Simulation summary

At the transition-state theory on r2SCAN+rVV10 level, MoOF4 adsorbed on amorphous TiO2 with 4.1 OH per nm² (1.46 nm² cell) (remark: not checked against measurements; one patch of a glass that a learned potential made) shows an Arrhenius activation energy for molecular desorption (250 °C) of 1.37 eV, a log10 of the desorption prefactor of the molecularly adsorbed species in s⁻¹ at 250 °C of 18.1, a common logarithm of k_des in s⁻¹ for the molecularly adsorbed species leaving intact at 150 °C of 1.7, a common logarithm of k_des in s⁻¹ for the molecularly adsorbed species leaving intact at 250 °C of 4.9, a common logarithm of k_des in s⁻¹ for the molecularly adsorbed species leaving intact at 350 °C of 7.0 and a common logarithm of k_des in s⁻¹ for the molecularly adsorbed species leaving intact at 450 °C of 8.5.